According to BLYP, F6MnTi (space group P-1) has a highest spin magnetic moment among all atomic sites of 4.519 μB.